Computed values

Calculations on the reaction MoO2(acac)2 → C10H13MoO6* + H* (by C-H scission, on the surface's metal atoms; MoO2(acac)2 = bis(acetylacetonato)dioxomolybdenum) at a full inhibitor layer of butanethiol (bound by BuSH → C4H9S* + ½ H2; 5.6 per nm²) on pristine (100) surface of TiN (A = 1.78 nm², P = 10 Pa) with transition-state theory on optB88-vdW//r2SCAN+rVV10 (remark: not checked against measurements; from a constrained structure, not a true saddle; the reference layer relaxed to a lower form; with estimated vibrations) yield a log10 of the reaction probability per collision (250 °C) of -41.7.
Calculations on the reaction Ru(dmpd)* + H2 → RuH(dmpd)* + H* (with that H on an atom that held the fragment) on non-crystalline HfO₂ (OH coverage 6.7 nm⁻²) carrying the O-Ru(dmpd)* fragment of O-H* + Ru(dmpd)2 → O-Ru(dmpd)* + Hdmpd (surface cell area 1.19 nm²) with HSE06-D3(BJ)//r2SCAN+rVV10 (remark: not checked against measurements; one patch of a glass that a learned potential made; the precursor's own reaction is doubtful) yield an activation barrier (from the adsorbed state) of 0.85 eV and a transition-state energy (relative to the separated reactants) of 0.48 eV.
With r2SCAN+rVV10, we obtain for the reaction O-[C10H23Si]* + HfCl4 → O-HfCl3* + [C10H23Si]Cl at a full inhibitor layer of (dimethylamino)dimethyl(octyl)silane (bound by SiMe2(nOct)(NMe2) + H* → SiC10H23* + C2H7N; 2.8 per nm²), less one molecule per cell, on amorphous SiO₂ with 4.1×10¹⁴ OH/cm² (surface cell area 1.45 nm²) (remark: not checked against measurements; an unconfirmed saddle; one patch of a glass that a learned potential made; the reference layer relaxed to a lower form; the slab has a lower form) a transition-state energy (relative to the separated reactants) of 1.16 eV and an activation barrier (from the adsorbed state) of 2.13 eV.
Calculations on the reaction C5H14NSi* → CH2* + C4H12NSi* at a full inhibitor layer of (dimethylamino)trimethylsilane (bound by SiMe3(NMe2) → SiC5H14N* + ½ H2; 1.9 per nm²) on bare Ru(0001) (1.57 nm² cell) with transition-state theory on rev-vdW-DF2//r2SCAN+rVV10 (remark: r2SCAN+rVV10 missed its lab check on layers' densities and losses; a lower path may exist; the products may lie far above their lowest places; with estimated vibrations) yield a log10 of the reverse rate constant in s⁻¹ (250 °C) of 8.9.